First-principles data

[DFT (PBEsol)] Zn_6 cluster on the clean Ta-terminated θ-TaN(0001) surface, energetically preferred flat adsorption geometry: minimum Zn-Zn interatomic distance in the cluster = 2.52 Å, minimum distance to surface Ta atoms = 2.52 Å, total Bader charge of the cluster = -1.22 e, net spin magnetization of the cluster by Hirshfeld partitioning = 0.0 μB, adhesion energy of the cluster to the support, without cluster relaxation energy (positive = attractive) = 11.33 eV
[r²SCAN+rVV10] cluster of 6 zinc atoms on an octahedrally coordinated (1T) PtSe₂ monolayer, lowest-energy 3D or upright configuration: minimum Zn-Zn interatomic distance in the cluster = 2.45 Å, minimum distance to surface Se atoms = 2.64 Å, total Bader charge of the cluster = 1.53 e, net spin magnetization of the cluster by Hirshfeld partitioning = 0.0 μB, adhesion energy of the cluster to the support, without cluster relaxation energy (positive = attractive) = 2.86 eV